Q: What does GFN1-xTB (tight binding) give for B$_{4}$P$_{3}$N (Pm$\bar{3}$m)?
A: The bulk modulus K is 208 GPa.

Q: What does PET-MAD-S 1.6 (machine-learned potential) give for Ti$_{2}$HfN$_{3}$ (P$\bar{3}$m1)?
A: The bulk modulus K is 245 GPa.

Q: What does SevenNet-l3i5 (machine-learned potential) give for MoNbN$_{2}$ (Imm2)?
A: The bulk modulus K is 286 GPa.

Q: What does DFT-PBEsol give for InCuSTe (R3m)?
A: The bulk modulus K is 57 GPa.